First-principles data

a-SiO2 (4.1 OH/nm²), band of the bend of OH bonded to Si (mixed with the Si-O stretch of OH bonded to Si; 3 modes per cell) at the reacting site after the step O-H* + O-HfCl3* → (O)2HfCl2* + HCl (earlier: HfCl4 binds at O-H and loses Cl as HCl), computational cell 1.5 nm² in area by r2SCAN+rVV10 (remark: not checked against measurements; one small patch, and a learned potential made the glass; the product may have lower forms; less sure, as it couples to atoms that were held) -> out-of-plane IR intensity per cell 91 km/mol
F-terminated Si(111) (one F per surface Si atom), band of the Si-F stretch of F bonded to Si (one mode per cell), computational cell 1.2 nm² in area by r2SCAN+rVV10 (remark: not checked against measurements; this method's intensities are noisy on Si and Ge, and weak ones by twofold or more; an idealized termination) -> out-of-plane IR intensity per cell 240 km/mol